Crystal & System & Functional & Result \\
\hline
[SrCl(OH)(H2O)5]⁰(aq) & distorted pentagonal bipyramidal, singlet & ωB97M-V/SMD//B3LYP-D4 with no outer waters & IAO net charge q(Sr) 1.78 e; IAO charge on the Cl ligand -0.93 e; IAO charge per coordinated H2O (avg.) -0.03 e; IAO fragment charge of the hydroxido ligand -0.72 e; IAO charge on the most positive H 0.427 e \\
[Sr(H2O)9]²⁺ in aqueous solution & tricapped trigonal prismatic, singlet & ωB97M-V/SMD//B3LYP-D4 with no outer waters & IAO net charge q(Sr) 1.78 e; IAO charge per coordinated H2O (avg.) 0.02 e; IAO charge on the most positive H 0.421 e \\
Sr(NO3)(H2O)8⁺ (aq) & capped square antiprismatic, singlet, ligand bound by 1 O; ligand, in any protonation state: nitrate & ωB97M-V/SMD//B3LYP-D4 with no outer waters & IAO net charge q(Sr) 1.77 e; Σq_IAO over the NO3 ligand -0.88 e; IAO charge per coordinated H2O (avg.) 0.01 e; IAO charge on the most positive H 0.423 e \\